DFT results

[r2SCAN+rVV10] bare InAs(110), surface As atom (bonded to 3 In, and to Ti of the adsorbate; 0.4 Å below the adsorbate-free surface's top heavy atom) beside the adsorbed product of the step TiCl4 → TiCl3* + Cl*, coverage 0.64 per nm² (remark: the product may have lower forms): shortest bond length As-In = 2.68 Å, longest bond length As-In = 2.78 Å, bond length As-Ti (to the adsorbate) = 2.43 Å